Computed values

Calculations on CaAu2In3 [Pmc21] with r2SCAN meta-GGA yield a stiffness matrix element C$_{66}$ of 8.8 GPa.

With r2SCAN+rVV10, we obtain for monoclinic HoBiBr$_{6}$ [C2, No. 5] (remark: 4f levels left out) a calculated fundamental gap including spin–orbit effects of 2.76 eV and a calculated spin-orbit-corrected direct band-gap energy of 2.83 eV.

Calculations on orthorhombic Pd$_{14}$PtCu [Amm2, No. 38] with r2SCAN meta-GGA yield a Pt-site V$_{zz}$ of -2.55 ×10²¹ V/m² and an EFG asymmetry parameter η at the Pt site of 0.59.

Calculations on the 193Ir Mössbauer parameters of monoclinic Ni$_{2}$Ru$_{2}$Ir [P2$_{1}$/m, No. 11] with r2SCAN meta-GGA yield a quadrupolar splitting for Ir of 0.49 mm/s, an Ir-site V$_{zz}$ of 3.10 ×10²¹ V/m² and an EFG asymmetry parameter η at the Ir site of 0.35.